First-principles data

- HfZrO4 (space group P-4m2): PET-OMAD-S (machine-learned potential) (remark: without LO-TO splitting) ω_max(Γ) 638 cm^-1